Q: What does HSE06 give for the Si–O complex (Si_Hf–Oᵢ) in baddeleyite-type HfO₂ (remark: some electrons of Si_Hf–O_i(-4) may be the host's own; Si_Hf–O_i(-4) may not be converged; some electrons of Si_Hf(-2) may be the host's own)?
A: The association energy (n-type limit, E_F = E_c, positive if bound) is -0.04 eV.